Simulation summary

crystal	symmetry	case	theory	result
Fe5Co2	R-3m	-	r²SCAN	density 8.19 g/cm3; decomposition energy ΔEd (compound minus competing phases) -2 meV atom⁻¹; E_coh per atom 4.83 eV/atom; density of states at the Fermi level 0.29 per eV per atom
TiW	Fd-3m	-	r²SCAN	spin polarization of the current (negative for minority spin) 18 %; lowest plasma frequency ωp along any direction 6.49 eV; plasma frequency maximized over polarization directions 6.49 eV; ρ0λ 5.6 10⁻¹⁶ Ω m²; resistivity times electron mean free path along the axis where the product is smallest 5.6 10⁻¹⁶ Ω m²; resistivity–mean free path product along the least favorable axis 5.6 10⁻¹⁶ Ω m²
Pd4Mg3YGeSb3	P-43m	-	r2SCAN+rVV10	density 6.81 g/cm3; decomposition energy ΔEd (compound minus competing phases) 68 meV atom⁻¹; E_coh per atom 4.03 eV/atom; density of states at the Fermi level 0.40 per eV per atom
Zn7(CN2)6(OH)F	Imm2	-	r2SCAN+rVV10	formation energy per atom -0.38 eV/atom
CsFeO2	I-42d	-	r2SCAN+U	mean atomic volume 18.5 Å3/atom
PbGe2Te3	P3m1	temperature: 900, bands: hse06, carriers: electrons, doping: 19	strained cells' stresses (r2SCAN+rVV10)	longitudinal elastic constant cl (input to AMSET) 66 GPa
lithium magnesium vanadium oxide LiMg4V3O12	I-42d	-	HSE06	formation energy per atom -2.65 eV/atom
AlSb	Pm-3n	(211) surface	r2SCAN+rVV10	surface energy σ 0.44 J m-2